First-principles data

- chromium fluoride (CrF₂) in P2₁/c, #14, (100) plane strained biaxially by -1.2%: r2SCAN+rVV10 maximum local spin moment 3.084 μ_B, elastic strain energy 0.601 meV atom⁻¹, ⟨σ∥⟩ (tension positive) -0.745 GPa; vs experiment: unstrained CrF2 (P21/c): ordered moment 3.96 μB (for Cr, 4.2 K)
- Ge₂LaMnO₇ in Cmme, #67: PBE+U maximum local spin moment 3.860 μ_B
- CuIn2Al3O8 in Cm, +1.6% biaxial strain in the (001) plane, other dimensions held: PBE maximum local spin moment 0.100 μ_B, elastic strain energy 6.335 meV atom⁻¹, ⟨σ∥⟩ (tension positive) 5.395 GPa
- VCrCl6, sheet: HSE06 maximum local spin moment 2.958 μ_B